rhombohedral GaMg<sub>2</sub>NiO<sub>6</sub> (R3, no. 146), (0001) biaxial strain, ε = -0.5% by DFT (r2SCAN) → a-axis length 4.994 Å, c-axis length 13.19 Å, D<sub>calc</sub> 4.775 g/cm3, ⟨d<sub>NN</sub>⟩ 1.903 Å, smallest first-neighbour distance of oxygen 1.858 Å, maximum distance from O to its first-shell neighbors 2.109 Å
tetragonal Al<sub>4</sub>Nb<sub>2</sub>Y (I4/mmm, no. 139) by optB88-vdW → heat of formation -0.45 eV per atom
tetragonal Se<sub>4</sub>VZn<sub>2</sub> (I-4, no. 82) by PBEsol+SOC → maximum local spin moment 1.093 μB, maximum absolute local orbital moment 0.016 μB
orthorhombic InN<sub>4</sub>ScY<sub>2</sub> (Pmmm, no. 47), in the unit cell of Y<sub>2</sub>ScGaN<sub>4</sub> by r2SCAN+rVV10 → conduction-band effective mass 0.28 m_0
AlSH (P1) by mBEEF (remark: doubtful: it includes the strain energy of another functional's geometry) → heat of formation -0.71 eV per atom
rhombohedral AlB<sub>2</sub>Ga<sub>2</sub>P<sub>5</sub> (R3m, no. 160) by PET-MAD-S 1.6 (machine-learned potential) → minimum optical phonon frequency ω<sub>min</sub> at the Γ point (imaginary modes negative) 42.64 cm-1
tetragonal As<sub>3</sub>Ga<sub>2</sub>In<sub>3</sub>Sb<sub>2</sub> (I-4m2, no. 119), -1.6% axial strain in the [100] direction by DFT (r2SCAN) → average volume per atom 28.4 Å^3/atom
orthorhombic MoNbS<sub>8</sub>TaZr (Pmm2, no. 25) by r2SCAN+D3(BJ) → DOS spin polarization near E<sub>F</sub> 20.81 %, maximum local spin moment 0.438 μB
WNi4 (I4/m) by OFR2 → computed band-gap energy 0.00 eV
hexagonal BrCaHO (P6<sub>3</sub>mc, no. 186) by hybrid DFT (HSE06) → conduction-band effective mass 0.35 m_0
CsScTe2 (Ama2) by DFT (r2SCAN) → average volume per atom 50.3 Å^3/atom
ZnTe (P63mc), +1% biaxial strain in the (0001) plane by DFT (r2SCAN) → computed band-gap energy 1.75 eV; vs observed: unstrained ZnTe (phase not stated): band gap 2.26 eV (300 K, direct; zincblende and wurtzite not distinguished)
trigonal Ni<sub>4</sub>PtRh<sub>5</sub> (P3m1, no. 156), -3.6% axial strain in the [0001] direction by DFT-PBEsol (remark: doubtful) → electronic DOS in a window of about ±0.2 eV centered on the Fermi energy 1.758 states/eV per atom, DOS spin polarization near E<sub>F</sub> -2.14 %, maximum local spin moment 0.757 μB, E<sub>strained</sub> − E<sub>unstrained</sub> 12.67 meV per atom, uniaxial tensile stress (negative in compression) -10.74 GPa
hexagonal IrNi<sub>5</sub> (P-62m, no. 189), pressure: 4 GPa by DFT (r2SCAN) → computed band-gap energy 0.00 eV
TiFeIr6 (P-6m2) by WC (remark: not the ground state) → electronic DOS in a window of about ±0.2 eV centered on the Fermi energy 0.809 states/eV per atom, DOS spin polarization near E<sub>F</sub> 32.11 %, maximum local spin moment 2.217 μB
tetragonal CuGeZr (P4/nmm, no. 129) by MACE-MPA-0 (machine-learned potential) (remark: without LO-TO splitting) → top zone-centre optical mode 219 cm-1
tetragonal Cs<sub>2</sub>I<sub>6</sub>LiLu (P4/mmm, no. 123), P4/mmm ordering, 33% unlike pairs by revTPSS (remark: doubtful: it includes the strain energy of another functional's geometry) → energy relative to the ordered Fm-3m structure 55.80 meV per atom
cubic AlCoNbNi (F-43m, no. 216), (001) biaxial strain, ε = -0.5% by SevenNet-l3i5 (machine-learned potential) → average volume per atom 13.3 Å^3/atom
YSc2Al2N5 (C2/m), +1% biaxial strain in the (001) plane by SCAN → computed band-gap energy 1.18 eV
tetragonal O<sub>6</sub>Sc<sub>2</sub>Sr<sub>3</sub> (I4/mmm, no. 139), sheared by +4.5% between the [100] and [001] axes by PET-OMAD-S (machine-learned potential) → E<sub>strained</sub> − E<sub>unstrained</sub> 4.079 meV per atom, τ<sub>shear</sub> 2.078 GPa
monoclinic MoSe<sub>4</sub>Te<sub>4</sub>W<sub>3</sub> (Cm, no. 8), +1% axial strain in the [100] direction by r2SCAN+D3(BJ) → average volume per atom 23.5 Å^3/atom
monoclinic C<sub>2</sub>H<sub>9</sub>N<sub>4</sub>S<sub>4</sub>P (Cc, no. 9) by MACE-MPA-0+D3(BJ) (machine-learned potential) → heat of formation -0.36 eV per atom
tetragonal strontium hafnium selenide (I4/mcm, no. 140) by hybrid DFT (HSE06) → computed smallest valence-to-conduction band gap at the same k-point 1.667 eV
tetragonal Ca<sub>2</sub>CuGaTe<sub>4</sub> (I-42m, no. 121) by MACE-MPA-0 (machine-learned potential) → elastic modulus C<sub>11</sub> 31.25 GPa, elastic modulus C<sub>12</sub> 25.90 GPa, elastic modulus C<sub>13</sub> 27.78 GPa, elastic modulus C<sub>33</sub> 43.37 GPa, elastic modulus C<sub>44</sub> -3.66 GPa